DFT results

According to HISS, interstitial H near the interface of SiO2 on relaxed Si0.25Ge0.75(001) (0.4 Å inside the Si$_{0.25}$Ge$_{0.75}$ from interface no. 1, bonded to 2 Si for the +1 charge state, to 1 Si for the -1 charge state) (remark: one site in one model; a metastable level in HSE06; its rebonding leaves an atom further out short of a bond; the same calculation in HSE06 missed its lab check) has an E$_{t}$ − E$_{v}$ (0/-1), Si$_{0.25}$Ge$_{0.75}$ of 0.52 eV.